Q: What does HSE06 give for a neutral C vacancy (site 3 of 3) in C$_5$Zr$_6$ (space group C2/m) (33-atom host supercell)?
A: The N(E) within ~0.4 eV of E$_F$ is 0.249 states/eV per atom.

Q: What does vdW-DF2 give for a substitutional W impurity at the Nb site (site 2 of 2) in NbS$_3$-I (1/8 substitution) (remark: doubtful: it includes the strain energy of another functional's geometry)?
A: The substitution energy is 2.43 eV.

Task: estimate the WC result for stannite Cu$_2$GeHgTe$_4$.
Answer: theoretical E$_g$ 0.00 eV

Q: What does PBEsol give for a neutral Pd vacancy in InPd$_2$RhSn$_2$Y$_3$ (space group Cm) (27-atom host supercell)?
A: The N(E) within ~0.4 eV of E$_F$ is 0.555 states/eV per atom.

Task: estimate the SevenNet-0 (machine-learned potential) result for a neutral Ir vacancy (site 1 of 3) in Ta3Ir5 (space group Cmmm) (32-atom cell, Ir-rich).
Answer: energy of formation 2.00 eV

Task: estimate the PBEsol result for AsBaHMg (101) (space group P4/nmm) (slab thickness = 11.9 Å).
Answer: theoretical E$_g$ 1.35 eV

Q: What does HSE06 give for C$_2$Ge$_4$SiSn (space group Pm) (remark: doubtful)?
A: The N(E) within ~0.4 eV of E$_F$ is 0.215 states/eV per atom.

Task: estimate the v2-sregTM result for GaInLa$_2$ (space group Fm$\bar{3}$m).
Answer: N(E) within ~0.2 eV of E$_F$ 0.541 states/eV per atom and mean Fermi speed 3.587 10⁵ m/s

Task: estimate the EAM (force field) result for the (001) surface of Pt2NiCu3 (space group I41/amd) (5.5 Å film).
Answer: surface energy σ 2.55 J/m2

Task: estimate the r2SCAN result for Cd$_2$Mg$_2$S$_3$Te (11$\bar{2}$0) (space group R3m) (slab thickness = 6.3 Å).
Answer: ionization potential 5.91 eV

Task: estimate the rev-vdW-DF2 result for Se substituting for P in Hf2NiP (space group P-1) (1 in 8).
Answer: N(E) within ~0.4 eV of E$_F$ 0.625 states/eV per atom

Q: What does HSE06 give for a substitutional Sb impurity at the Mn site in MnO$_6$Y$_2$Zn (space group C2/m) (1/4 substitution) (remark: doubtful: two programs disagree under PBEsol)?
A: The substitution energy is 1.28 eV.